| formula | system | functional | remark | s-channel spin population in the atom's projector augmented-wave sphere [electrons] | α minus β p-electron population in the atom's PAW sphere [electrons] |
|---|---|---|---|---|---|
| a-InGaZnO₄ at a low density of 5.24 g/cm³ | O atom (neighbours Ga at 1.85 Å (which has 4 O), In at 2.16 Å (6 O), In at 2.24 Å (6 O), Zn at 2.30 Å (4 O); 2.74 Å from the defect) at interstitial H (charge 0; as H on metal; nearest metals Zn at 1.8 Å, In at 2.7 Å, In at 3.0 Å, Zn at 3.4 Å and Zn at 3.5 Å) | HSE06 on r2SCAN geometries | a learned potential made the glass; this form is never the stable one in HSE06 | 0.003 | 0.054 |